Computed values

| Crystal | Symmetry | Theory | Remark | Energy of mixing from SnS2 and SiS2 in the I-42d structure [meV/atom] |
|---|---|---|---|---|
| ordered Sn0.25Si0.75S2 | C2, No. 5 | hybrid DFT (HSE06) | doubtful: it includes the strain energy of another functional's geometry | -2.725 |